second intermediate in the aqueous cleavage of the Si-Si bond of Si(OH)3-SiH2OH (a cluster model of silicon) by OH⁻, 3 further explicit waters, etchant at 1 mol/L, associative path; at this point: with the bond broken and a new group on the center by ωB97M-V/SMD//B3LYP-D4 → net atomic charge of the silicon centre from intrinsic atomic orbitals 1.93 e, IAO atomic charge on the departing Si atom 0.17 e
the third intermediate in the aqueous cleavage of the Si-Ge bond of SiH2(GeH3)-GeH3 (a cluster model of SiGe) by HF2⁻, 3 further explicit waters, etchant at 1 mol/L, associative path; at this point: with the bond broken and a new group on the center by ωB97M-V/SMD//B3LYP-D4 → net atomic charge of the silicon centre from intrinsic atomic orbitals 0.99 e, IAO atomic charge on the departing Ge atom -0.38 e
fourth transition state in the aqueous cleavage of the Si-Si bond of Si(OSiH3)3-SiH3 (a cluster model of silicon under its native oxide) by water, 3 further explicit waters, in pure water, associative path; at this point: 2 H transfers by ωB97M-V/SMD//B3LYP-D4 → net atomic charge of the silicon centre from intrinsic atomic orbitals 1.93 e, IAO atomic charge on the departing Si atom -0.23 e
second transition state in the aqueous cleavage of the Si-Si bond of SiH-Si under the dimer of a nine-atom cage cut from Si(100) and capped with H (a cluster model of silicon) by HF2⁻, 3 further explicit waters, etchant at 1 mol/L, direct path with no adduct; at this point: 2 H transfers by ωB97M-V/SMD//B3LYP-D4 → net atomic charge of the silicon centre from intrinsic atomic orbitals 0.74 e, IAO atomic charge on the departing Si atom -0.13 e
third transition state in the aqueous cleavage of the Si-As bond of SiH2(OH)-AsH2 (a cluster model of arsenic-doped silicon) by F⁻, 3 further explicit waters, etchant at 1 mol/L, associative path; at this point: H transfer by ωB97M-V/SMD//B3LYP-D4 → net atomic charge of the silicon centre from intrinsic atomic orbitals 1.43 e, IAO atomic charge on the departing As atom -0.48 e
third transition state in the aqueous cleavage of the Si-Ge bond of Si(OSiH3)(GeH3)2-GeH3 (a cluster model of SiGe under its native oxide) by HF2⁻, 3 further explicit waters, etchant at 1 mol/L, associative path; at this point: Si-F forms and H transfer by ωB97M-V/SMD//B3LYP-D4 → net atomic charge of the silicon centre from intrinsic atomic orbitals 1.20 e, IAO atomic charge on the departing Ge atom -0.37 e, Wiberg bond order of the Si–F bond being formed 0.14
second intermediate in the aqueous cleavage of the Si-Sb bond of SiH2(OH)-SbH2 (a cluster model of antimony-doped silicon) by F⁻, 3 further explicit waters, etchant at 1 mol/L, associative path; at this point: with the bond broken and a new group on the center by ωB97M-V/SMD//B3LYP-D4 → net atomic charge of the silicon centre from intrinsic atomic orbitals 1.44 e, IAO atomic charge on the departing Sb atom -0.59 e, Si–F Wiberg index for the newly created bond 0.60
the second intermediate in the aqueous cleavage of the Si-Si bond of Si(OSiH3)2(SiH3)-SiH3 (a cluster model of silicon under its native oxide) by HF2⁻, 3 further explicit waters, etchant at 1 mol/L, associative path; at this point: with the bond broken and a new group on the center by ωB97M-V/SMD//B3LYP-D4 → net atomic charge of the silicon centre from intrinsic atomic orbitals 1.57 e, IAO atomic charge on the departing Si atom -0.27 e, Si–F Wiberg index for the newly created bond 0.61
the second transition state in the aqueous cleavage of the Si-Ge bond of Si(OSiH3)(GeH3)2-GeH3 (a cluster model of SiGe under its native oxide) by water, 3 further explicit waters, in pure water, direct path with no adduct; at this point: 2 H transfers by ωB97M-V/SMD//B3LYP-D4 → net atomic charge of the silicon centre from intrinsic atomic orbitals 1.11 e, IAO atomic charge on the departing Ge atom -0.12 e
second intermediate in the aqueous cleavage of the Si-H bond of Si(GeH3)F2-H (a cluster model of SiGe) by OH⁻, 3 further explicit waters, etchant at 1 mol/L, associative path; at this point: with the bond broken and a new group on the center by ωB97M-V/SMD//B3LYP-D4 → net atomic charge of the silicon centre from intrinsic atomic orbitals 1.67 e, IAO atomic charge on the departing H atom -0.59 e, Si–O Wiberg index for the newly created bond 0.82
second intermediate in the aqueous cleavage of the Si-Si bond of SiH2-Si on an edge of a ten-atom cage cut from silicon and capped with H, as on a (100) face (a cluster model of silicon) by OH⁻, 3 further explicit waters, etchant at 1 mol/L, associative path; at this point: with the bond broken and a new group on the center by ωB97M-V/SMD//B3LYP-D4 → net atomic charge of the silicon centre from intrinsic atomic orbitals 0.86 e, IAO atomic charge on the departing Si atom -0.39 e, Si–O Wiberg index for the newly created bond 0.73
the second transition state in the aqueous cleavage of the Si-Ge bond of SiH2(GeH3)-GeH3 (a cluster model of SiGe) by NH3, 3 further explicit waters, etchant at 1 mol/L, direct path with no adduct; at this point: H transfer by ωB97M-V/SMD//B3LYP-D4 → net atomic charge of the silicon centre from intrinsic atomic orbitals 0.78 e, IAO atomic charge on the departing Ge atom -0.10 e
the second intermediate in the aqueous cleavage of the Si-Si bond of SiH2(OH)-Si(SiH3)3 (a cluster model of silicon) by OH⁻, 3 further explicit waters, etchant at 1 mol/L, associative path; at this point: with the bond broken and a new group on the center by ωB97M-V/SMD//B3LYP-D4 → net atomic charge of the silicon centre from intrinsic atomic orbitals 1.37 e, IAO atomic charge on the departing Si atom -0.51 e
third transition state in the aqueous cleavage of the Si-Si bond of Si(SiH3)2(OH)-SiH3 (a cluster model of silicon) by HF, 1 further explicit water, etchant at 1 mol/L, associative path; at this point: H transfer by ωB97M-V/SMD//B3LYP-D4 → net atomic charge of the silicon centre from intrinsic atomic orbitals 1.07 e, IAO atomic charge on the departing Si atom 0.04 e
the third transition state in the aqueous cleavage of the Si-Si bond of SiF2-Si on an edge of a ten-atom cage cut from silicon and capped with H, as on a (100) face (a cluster model of silicon) by F⁻, 3 further explicit waters, etchant at 1 mol/L, associative path; at this point: H transfer by ωB97M-V/SMD//B3LYP-D4 → net atomic charge of the silicon centre from intrinsic atomic orbitals 1.67 e, IAO atomic charge on the departing Si atom -0.26 e
second transition state in the aqueous cleavage of the Si-Si bond of Si(BH3⁻)(SiH3)(OH)-SiH3 (a cluster model of silicon with boron) by HF2⁻, 3 further explicit waters, etchant at 1 mol/L, direct path with no adduct; at this point: 3 H transfers by ωB97M-V/SMD//B3LYP-D4 (remark: continuum solvation is poor at so high a charge) → net atomic charge of the silicon centre from intrinsic atomic orbitals 1.23 e, IAO atomic charge on the departing Si atom -0.03 e
second intermediate in the aqueous cleavage of the Si-Si bond of SiH2(OH)-SiH2CH3 (a cluster model of carbon-doped silicon) by F⁻, 3 further explicit waters, etchant at 1 mol/L, associative path; at this point: with the bond broken and a new group on the center by ωB97M-V/SMD//B3LYP-D4 → net atomic charge of the silicon centre from intrinsic atomic orbitals 1.44 e, IAO atomic charge on the departing Si atom -0.01 e, Si–F Wiberg index for the newly created bond 0.60
third transition state in the aqueous cleavage of the Si-Si bond of SiH2(OH)-Si(GeH3)3 (a cluster model of SiGe) by HF2⁻, 3 further explicit waters, etchant at 1 mol/L, associative path; at this point: H transfer by ωB97M-V/SMD//B3LYP-D4 → net atomic charge of the silicon centre from intrinsic atomic orbitals 1.43 e, IAO atomic charge on the departing Si atom -0.24 e
second intermediate in the aqueous cleavage of the Si-C bond of Si(OH)3-CH2SiH3 (a cluster model of SiC or SiCO) by acid hydrolysis with H3O⁺, 3 further explicit waters, etchant at 1 mol/L, dissociative path; at this point: with the bond broken and nothing in its place by ωB97M-V/SMD//B3LYP-D4 → net atomic charge of the silicon centre from intrinsic atomic orbitals 1.88 e, IAO atomic charge on the departing C atom -0.89 e
second intermediate in the aqueous cleavage of the Si-Si bond of SiH(OSiH3)2-SiH3 (a cluster model of silicon's native oxide) by water, 3 further explicit waters, in pure water, associative path; at this point: with the bond broken and a new group on the center by ωB97M-V/SMD//B3LYP-D4 → net atomic charge of the silicon centre from intrinsic atomic orbitals 1.68 e, IAO atomic charge on the departing Si atom -0.22 e
second intermediate in the aqueous cleavage of the Si-H bond of Si(GeH3)3-H (a cluster model of SiGe) by OH⁻, 3 further explicit waters, etchant at 1 mol/L, associative path; at this point: with the bond broken and a new group on the center by ωB97M-V/SMD//B3LYP-D4 → net atomic charge of the silicon centre from intrinsic atomic orbitals 0.63 e, IAO atomic charge on the departing H atom -0.50 e, Si–O Wiberg index for the newly created bond 0.79
TS2 (aqueous Si–Sn cleavage by HF<sub>2</sub>⁻, SiH<sub>2</sub>(OH)-SnH<sub>3</sub> cluster model of SiGeSn), 3 further explicit waters, etchant at 1 mol/L, direct path with no adduct; at this point: Si-F forms and H transfer by ωB97M-V/SMD//B3LYP-D4 → net atomic charge of the silicon centre from intrinsic atomic orbitals 1.42 e, IAO atomic charge on the departing Sn atom -0.08 e, Wiberg bond order of the Si–F bond being formed 0.20
fourth transition state in the aqueous cleavage of the Si-Ge bond of SiHF2-GeH3 (a cluster model of SiGe) by F⁻, 3 further explicit waters, etchant at 1 mol/L, associative path; at this point: 2 H transfers by ωB97M-V/SMD//B3LYP-D4 → net atomic charge of the silicon centre from intrinsic atomic orbitals 1.79 e, IAO atomic charge on the departing Ge atom -0.36 e
the second intermediate in the aqueous cleavage of the Si-Si bond of Si(SiH3)2(OH)-SiH3 (a cluster model of silicon) by HF2⁻, 3 further explicit waters, etchant at 1 mol/L, associative path; at this point: with the bond broken and a new group on the center by ωB97M-V/SMD//B3LYP-D4 → net atomic charge of the silicon centre from intrinsic atomic orbitals 1.10 e, IAO atomic charge on the departing Si atom -0.23 e, Si–F Wiberg index for the newly created bond 0.57